formula; symmetry; case; method; remark; result; experimental value
ordered Ga0.75Al0.25N; No. 156; substitutional germanium impurity at the aluminum site (Ge_Al), substituted fraction x = 1/4; DFT (PBEsol); -; substitutional energy 4.1 eV; -
Sc4AlGaN6; C2/m; (010) surface, 13.8 Å film; r²SCAN+D3(BJ); -; E_surf 3.2 J m-2; -
ordered SnS0.5Se1.5; No. 164; 2D sheet, 1 ML; HSE06 hybrid DFT; -; electron affinity 5.2 eV; -
Pb4HfZrTi2O12; Imm2; -; revPBE; doubtful: it includes the strain energy of another functional's geometry; formation energy per atom -2.2 eV per atom; -
AlVSe2S2; No. 6; 2D sheet, 2 layers thick; DFT-LDA; -; total magnetic moment per atom 0.0 μB/atom; -
ordered InGa0.5Al0.5S3; No. 146; -; DFT (PBE); -; "lattice constant a 6.415 Å; unit cell dimension c 17.19 Å; volumetric mass density 4.217 g/cm^3; mean nearest-neighbour distance 2.472 Å; mean In–neighbor distance (6 nearest neighbors) 2.643 Å"; -
BiVN2F2; No. 65; -; DFT (PBE); -; "electronic DOS in a window of about ±0.2 eV centered on the Fermi energy 0.372 states/eV per atom; degree of spin polarisation around E_F 18.67 %; highest spin magnetic moment among all atomic sites 0.859 μ_B"; -
CoNiGeSi; No. 26; -; DFT (PBEsol); -; electronic DOS in a window of about ±0.2 eV centered on the Fermi energy 0.353 states/eV per atom; -
TaVO5; P21/m; (010) surface, 5.6 Å film; DFT (PBE); -; E_surf 0.4 J m-2; -
SnHgSe2; No. 8; 2D sheet, 1 ML; PBE+D3; doubtful; electron affinity 4.2 eV; -
wurtzite InAs(10-10) surface; No. 186; t_film = 7.5 Å; RPBE; doubtful: it includes the strain energy of another functional's geometry; E_surf 0.3 J m-2; InAs (F-43m): surface energy 0.43 J/m² (single crystal, (110) face, indentation)
scotlandite (PbSO3); -; (010)-oriented surface, t_film = 10.8 Å; r2SCAN meta-GGA; -; electron affinity 2.8 eV; -
In4AsP3; P-43m; -; DFT (PBE); doubtful; "Poisson's ratio ν_H in the Hill approximation 0.278; speed of sound (shear waves, polycrystal) 2.485 km s⁻¹; Debye temperature (elastic) 274.1 K"; -
Ni3S2; -; slab model of the (10-11) surface, ~12 Å thick, outermost Ni replaced by Ga; r²SCAN+rVV10; -; E_vac − E_F 4.4 eV; -
In2AlAs3; No. 36; -; DFT (PBE); -; mean atomic volume 27 Å³/atom; -
Mo2S3Se; Cm; -; PET-OMat-S+D3(BJ) (machine-learned potential); -; mean atomic volume 18 Å³/atom; -
SiO2; -; (0001) film, about 7 Å thick, with S for the outermost O; PBE0@PBE; -; calculated energy band gap 4.8 eV; -
InMnO3; No. 194; neutral oxygen vacancy (V_O) (4-fold site), 30 atoms per supercell; DFT (PBEsol); not the ground state; "average nearest-neighbor outward relaxation at the defect site -0.061 Å; maximum displacement of a host atom from its unrelaxed position 0.088 Å"; -
ordered ZnS0.4Se0.4Te0.2(100) surface; No. 44; t_film = 6.0 Å; r²SCAN+D3(BJ); -; ionisation energy 5.4 eV; -
ordered TaAs0.5P0.5(100) surface; No. 44; t_film = 8.4 Å; r2SCAN meta-GGA; doubtful: it includes the strain energy of another functional's geometry; E_surf 2.6 J m-2; -
ordered Mg0.5Zn0.5S0.75Se0.25; No. 156; -; revPBE; -; calculated E_g (direct) 2.141 eV; -
Ca4SiBr4; No. 215; -; DFT (PBEsol); -; harmonic mean of the directional hole effective masses 0.488 mₑ; -
BaSi2(11-20) surface; No. 191; t_film = 10.2 Å; DFT (PBEsol); -; E_vac − E_F 3.1 eV; -
Mg2ZnO3; P-3m1; neutral Mg-on-Zn antisite, 24-atom cell, from the pure elements; PBE+D3(BJ); -; formation energy E_f -3.1 eV; -